{"compound": "the reaction Sc(C2H5)Cp2* + H* → ScCp2* + C2H6* on Al/Sc-terminated Al3Sc(111)", "method": "harmonic transition-state theory on RPBE//rev-vdW-DF2", "log10 of the forward reaction rate per site in s⁻¹ at unit coverages and 200 °C": 4.7, "log10 of the forward reaction rate per site in s⁻¹ at unit coverages and 300 °C": 6.3, "log10 of the forward reaction rate per site in s⁻¹ at unit coverages and 400 °C": 7.3, "log10 of the reverse rate coefficient in s⁻¹ per surface site at 300 °C, for unit coverages of the reacting species": -2.8}
{"compound": "the reaction TaCl4* → TaCl3* + Cl* on Al-terminated Al3Ta(110)", "method": "harmonic transition-state theory on r2SCAN+rVV10//rev-vdW-DF2", "remark": "the same calculation in rev-vdW-DF2 missed its lab check on barriers; the program warned about an electronic state", "log10(kf/s⁻¹) at 200 °C": 6.2, "log10(kf/s⁻¹) at 300 °C": 7.4, "log10(kf/s⁻¹) at 400 °C": 8.2}
{"compound": "reaction MoH2(Cp)* → MoH2* + (Cp)* on Mo(321)", "method": "harmonic transition-state theory on rev-vdW-DF2", "remark": "this method missed its lab check on barriers; the barrier may be far too high, as the path may not begin at the reactant's lowest pose; DFT didn't follow the whole path", "log10(kf/s⁻¹) at 200 °C": -0.3, "log10(kf/s⁻¹) at 300 °C": 2.3, "log10(kf/s⁻¹) at 400 °C": 4.1, "log10 of the reverse rate coefficient in s⁻¹ per surface site at 300 °C, for unit coverages of the reacting species": 0.7}
{"compound": "CHCHCHCHC* dissociation to CHCCHCHC* + H* at the (10-11) surface of ruthenium", "method": "harmonic transition-state theory on rev-vdW-DF2", "remark": "this method missed its lab check on barriers; the saddle is mainly another motion than the bond's breaking", "log10(kf/s⁻¹) at 200 °C": 5.1, "log10(kf/s⁻¹) at 300 °C": 6.4, "log10(kf/s⁻¹) at 400 °C": 7.4, "log10 of the reverse rate coefficient in s⁻¹ per surface site at 300 °C, for unit coverages of the reacting species": 4.5}
{"compound": "reaction TiCpCl3* → Ti(cyclo[CCHCHCHCH])Cl3* + H* on Si-terminated C54-TiSi2(111) precovered with 7.3 CH3 per nm²", "system": "in-plane cell area 1.36 nm²", "method": "harmonic transition-state theory on rev-vdW-DF2", "remark": "this method missed its lab check on clean surfaces' barriers; the surface itself rearranges; the layer rearranges into a lower form than its reference; counts from the reactant's rearranged layer; the top may be too high, as its layer is in a higher form than the reactant's; may include a further rebuilding of the surface; may be too fast, as any rise to the separated fragments isn't counted", "log10(kf/s⁻¹) at 200 °C": -10.4, "log10(kf/s⁻¹) at 300 °C": -6.5, "log10(kf/s⁻¹) at 400 °C": -3.7}
{"compound": "decomposition of adsorbed SiCl3CH3 to adsorbed SiCl2CH3 and adsorbed Cl on the silicon-terminated (10-11) face of hexagonal MoSi2", "method": "harmonic transition-state theory on RPBE//rev-vdW-DF2", "remark": "the reactant is unbound in this method, so this means little", "log10(kf/s⁻¹) at 200 °C": -0.2, "log10(kf/s⁻¹) at 300 °C": 1.9, "log10(kf/s⁻¹) at 400 °C": 3.4}
{"compound": "the reaction CHCHCHCCH* → CHCCH* + C2H2* on Si-terminated TaSi2(10-12)", "method": "harmonic transition-state theory on r2SCAN+rVV10//rev-vdW-DF2", "remark": "the same calculation in rev-vdW-DF2 missed its lab check on barriers", "log10(kf/s⁻¹) at 200 °C": 2.6, "log10(kf/s⁻¹) at 300 °C": 4.3, "log10(kf/s⁻¹) at 400 °C": 5.5}
{"compound": "fragmentation of adsorbed SiFCH3 into CH3 and SiF adspecies on Si-terminated Mo3Si(110)", "method": "harmonic transition-state theory on optB88-vdW//rev-vdW-DF2", "remark": "the same calculation in rev-vdW-DF2 missed its lab check on barriers", "log10(kf/s⁻¹) at 200 °C": 0.8, "log10(kf/s⁻¹) at 300 °C": 2.9, "log10(kf/s⁻¹) at 400 °C": 4.3, "log10 of the reverse rate coefficient in s⁻¹ per surface site at 300 °C, for unit coverages of the reacting species": 4.1}
{"compound": "*SiClN(C(CH3)(NCH3))(CH3) → *SiN(C(CH3)(NCH3))(CH3) + *Cl on CoSi(100) (Co/Si-term.)", "method": "harmonic transition-state theory on RPBE//rev-vdW-DF2", "log10(kf/s⁻¹) at 200 °C": 9.2, "log10(kf/s⁻¹) at 300 °C": 9.9, "log10(kf/s⁻¹) at 400 °C": 10.4, "log10 of the reverse rate coefficient in s⁻¹ per surface site at 300 °C, for unit coverages of the reacting species": 13.1}
{"compound": "splitting of chemisorbed AlHBr into adsorbed AlBr and a hydrogen adatom on Al-terminated Al3Ti(110)", "method": "harmonic transition-state theory on RPBE//rev-vdW-DF2", "log10(kf/s⁻¹) at 200 °C": 10.0, "log10(kf/s⁻¹) at 300 °C": 10.6, "log10(kf/s⁻¹) at 400 °C": 11.0, "log10 of the reverse rate coefficient in s⁻¹ per surface site at 300 °C, for unit coverages of the reacting species": 11.4}
{"compound": "Al(CH2CHCH2)(C2H5)* → Al(C2H5)* + CH2CHCH2* on Al/Ir-terminated IrAl(110)", "method": "harmonic transition-state theory on r2SCAN+rVV10//rev-vdW-DF2", "remark": "the same calculation in rev-vdW-DF2 missed its lab check on barriers", "log10(kf/s⁻¹) at 200 °C": 10.4, "log10(kf/s⁻¹) at 300 °C": 10.8, "log10(kf/s⁻¹) at 400 °C": 11.2, "log10 of the reverse rate coefficient in s⁻¹ per surface site at 300 °C, for unit coverages of the reacting species": 5.9}
{"compound": "splitting of chemisorbed or physisorbed AlH(CH3)I into AlHI* + CH3* on aluminum-terminated θ-CuAl2(001)", "method": "harmonic transition-state theory on optB88-vdW//rev-vdW-DF2", "remark": "the same calculation in rev-vdW-DF2 missed its lab check on barriers", "log10(kf/s⁻¹) at 200 °C": 5.5, "log10(kf/s⁻¹) at 300 °C": 6.6, "log10(kf/s⁻¹) at 400 °C": 7.4, "log10 of the reverse rate coefficient in s⁻¹ per surface site at 300 °C, for unit coverages of the reacting species": 8.7, "log10 of the fraction of gas-phase collisions with the surface that lead to reaction at 300 °C": 0.0}